Crystal; Symmetry; System; Theory; Result
MgZnTe2; R3m, rhombohedral; n-type carriers; HSE06+SOC; "thermoelectric power at room temperature and a carrier density of 1e+18 cm⁻³ -251 μV/K; thermoelectric power at room temperature and a carrier density of 1e+19 cm⁻³ -93 μV/K; thermoelectric power at room temperature and a carrier density of 1e+20 cm⁻³ -26 μV/K"
KNaO; P4/nmm, tetragonal; hole carriers; HSE06+SOC; "thermoelectric power at 600 K and a carrier density of 1e+18 cm⁻³ 849 μV/K; thermoelectric power at 600 K and a carrier density of 1e+19 cm⁻³ 650 μV/K; thermoelectric power at 600 K and a carrier density of 1e+20 cm⁻³ 453 μV/K; thermoelectric power at 600 K and a carrier density of 1e+21 cm⁻³ 264 μV/K"
BeCN2; I-42d, tetragonal; -; DFT (r2SCAN); "S11 + S12 at 0 K 8.05 1/TPa; elastic compliance S13 at 0 K -1.97 1/TPa; elastic compliance S33 at 0 K 3.35 1/TPa"
KZnAs; P-6m2, hexagonal; -; r2SCAN and r2SCAN+rVV10; "ordinary refractive index 3.215; index of refraction for c-polarized light 2.015"
PtSeS; P2_1/m, monoclinic; 600 K; r2SCAN+rVV10; "phonon frequency below which 50% of the heat is carried 73 1/cm; phonon frequency below which 90% of the heat is carried 127 1/cm"
benitoite-type BaTiGe3O9; -; -; DFT (r2SCAN); "position of the strongest Raman peak 503 1/cm; percent area of the most intense Raman band 24; Raman efficiency dS/dΩ of the most intense line 120 ×10⁻⁹ per cm per sr; differential Raman cross section per unit volume summed over all lines 510 ×10⁻⁹ per cm per sr; average ion-clamped dielectric constant 3.42"
YAu2Si2; I4/mmm; -; DFT (r2SCAN); "plasma frequency along the a axis 5.0 eV; plasma energy along the c axis 5.0 eV"
Sr4GaTaO8; Cmmm, orthorhombic; 300 K; DFT (r2SCAN); "third-order force as a percentage of the second-order force for classical thermal displacements 15; 4ph percentage of the scattering rate of heat-carrying modes 18; coherence contribution to lattice thermal conductivity in percent 15"
Cr2HfS4; C2/m, monoclinic; 600 K; DFT (r2SCAN); "third-order force as a percentage of the second-order force for classical thermal displacements 28; 4ph percentage of the scattering rate of heat-carrying modes 9; coherence contribution to lattice thermal conductivity in percent 13"
La3FeGaS7; P6_3, hexagonal; 300 K; DFT (r2SCAN); "phonon frequency below which 50% of the heat is carried 34 1/cm; phonon frequency below which 90% of the heat is carried 103 1/cm"
CaBi4S7; Cm; -; r2SCAN+rVV10; V/N 26 Å3/atom
Ca2BiGaO6; P2_1/c, monoclinic; 300 K; DFT (r2SCAN); "lattice contribution to the thermal conductivity parallel to a 3.8 W/mK; b-axis lattice thermal conductivity 3.8 W/mK; c-axis lattice thermal conductivity 3.9 W/mK"
ussingite (Na2AlSi3O8(OH)); -; 300 K; DFT (r2SCAN); "phonon frequency below which 50% of the heat is carried 63 1/cm; phonon frequency below which 90% of the heat is carried 389 1/cm"
AuCrTe4; P2/m, monoclinic; -; r2SCAN+rVV10; "percentage lattice strain Δa/a at 1% volume dilatation 0.46; axial strain ε_b (%) at a volume strain of 1% 0.09; percentage lattice strain Δc/c at 1% volume dilatation 0.45"
Au2SnS3; Cmc21; electrons; HSE06+SOC; "thermoelectric power at 600 K and a carrier density of 1e+18 cm⁻³ -622 μV/K; thermoelectric power at 600 K and a carrier density of 1e+19 cm⁻³ -424 μV/K; thermoelectric power at 600 K and a carrier density of 1e+20 cm⁻³ -235 μV/K; thermoelectric power at 600 K and a carrier density of 1e+21 cm⁻³ -78 μV/K"
Ba2SeS; R-3m; holes; r2SCAN+SOC; "thermoelectric power at 600 K and a carrier density of 1e+18 cm⁻³ 699 μV/K; thermoelectric power at 600 K and a carrier density of 1e+19 cm⁻³ 502 μV/K; thermoelectric power at 600 K and a carrier density of 1e+20 cm⁻³ 312 μV/K; thermoelectric power at 600 K and a carrier density of 1e+21 cm⁻³ 156 μV/K"